First-principles data

gas-phase abstraction ScCp2Cl + SiCl3 → ScCp2 + SiCl4 by PW6B95-D3(BJ)//ωB97X-D3(BJ) (remark: the same calculation in ωB97M-V missed its lab check on transition metals' reaction enthalpies) → enthalpy change from reactants to products at 298 K 34.7 kJ/mol
a-InGaZnO4, one Ne atom by r2SCAN on r2SCAN+rVV10 geometries (remark: not checked against measurements; a learned potential made the glass; in some cells a lower path may be missing, or the top is approximate, as no saddle converged) → median activation energy of permeability for 5 model cells (peak of the lowest-barrier path across the glass, gas-phase reference) 2.54 eV, median diffusion barrier over 5 cells (highest point on the lowest-barrier path through the glass, relative to the lowest-energy site) 1.91 eV
AlP (F-43m) with Ge on 3.12% of the Al sites (7.6×10²⁰ cm⁻³), periodic array of neutral dopants, at the undoped r2SCAN lattice, no spin-orbit coupling by HSE06 on r2SCAN geometries (remark: not checked against measurements; its carriers are neither clearly free nor bound) → fraction of the conduction band edge state on germanium 3.2 %, CBM spin splitting (minority − majority) 0.049 eV
alpha-aluminium oxide (space group No. 167), O-Cl pair (O_i–Cl_O), charge 0, spin 1/2, about C1 symmetry, nucleus: Al with 4 O at 1.77 to 1.85 Å and 1 Cl at 2.28 Å, 2.93 Å from the atom with the most spin by r2SCAN on HSE06 geometries (remark: this charge is never the stable one) → aluminum-27 nuclear quadrupole coupling eQV_zz/h 14.1 MHz, integrated spin magnetization in the atom's Voronoi volume -0.003 electrons
amorphous indium-zinc oxide (1:2 In:Zn), In atom (bonded to 5 O; 3.37 Å from the defect) at interstitial H (charge +1; as a hydroxyl; nearest metals Zn at 2.5 Å, Zn at 2.5 Å, Zn at 2.7 Å, Zn at 2.7 Å and In at 2.8 Å) by r2SCAN meta-GGA (remark: such values missed their lab check, which had only other elements; a learned potential made the glass) → nuclear quadrupole interaction constant C_Q(¹¹⁵In) 241 MHz, quadrupole asymmetry parameter η 0.20
β-Si3N4 (0001) facet functionalized with NH2 at 6.0/nm² and NH at 6.0/nm², N atom (in BClH3N2; bonded to 2 H and N; donating an H bond to N) of the adsorbed product of the step N-BCl2* + N2H4 → N-BCl(NHNH2)* + HCl (earlier: BCl3 binds at N-H and loses Cl as HCl), surface concentration Γ = 0.67 nm⁻² by r2SCAN ΔSCF on r2SCAN+rVV10 geometries (remark: its lab check passed, but had no case like this; the product may have lower forms) → BE(N 1s) relative to E_vac of the surface prior to adsorption (single-line experimental calibration) 403.51 eV, N 1s core-level shift with respect to the substrate line 3.09 eV, N 1s CLS in the initial-state approximation, relative to the substrate peak 1.72 eV, final-state relaxation term in BE(N 1s) − BE(substrate N 1s) 1.37 eV
elementary step HfH(NH)Cl* → HfHCl* + NH* on HfN(100) with mixed Hf/N termination by r2SCAN+rVV10//rev-vdW-DF2 (remark: this method puts whole depositions too far uphill) → reaction energy at infinite separation of the adsorbed species 1.84 eV
lone Rh adatom at a square-microfaceted A step on Al(111) by DFT (PBEsol) (remark: the same calculation in r2SCAN+rVV10 missed its lab check on metal adatoms; the adatom is metastable, as it's lower once it enters or rearranges the surface) → E_ad at the lower side of the step edge (isolated-atom reference, negative = stable) -7.721 eV